r²SCAN+rVV10 run on Tl5UTe4 in C2/m finished: volume = 34 Å³/atom